formula & system & functional & remark & mean length of the stretching bonds [Å] \\
\hline
α-cristobalite SiO$_2$(101) surface with 4.9 single silanol groups per nm² & band of the Si-O stretch of OH bonded to Si (mixed with the bend of OH bonded to Si; motion of the slab's own bonds; 5 modes per cell) at the reacting site after the step Hf-O-H* + AlMe3 → Hf-O-AlMe2* + CH4 (earlier: HfCl4 binds at O-H and loses Cl as HCl, then H2O replaces the grafted group's Cl with OH, releasing HCl (three times)), in-plane cell area of 1.6 nm² & DFT (PBEsol) & the product may have lower forms & 1.627 \\